| crystal | space group | functional | remark | excess enthalpy over a mechanical mixture of Fm$\bar{3}$m NaCd$_3$ and Fm$\bar{3}$m NaGa$_3$ [meV atom⁻¹] |
|---|---|---|---|---|
| cubic NaCdGa$_2$ | Fm$\bar{3}$m | MACE-MPA-0 (machine-learned potential) | doubtful: the cell and its end members may not have kept one structure | 13.91 |
| cubic NaCd$_2$Ga | F$\bar{4}$3m | MACE-MPA-0 (machine-learned potential) | doubtful: the cell and its end members may not have kept one structure | 15.25 |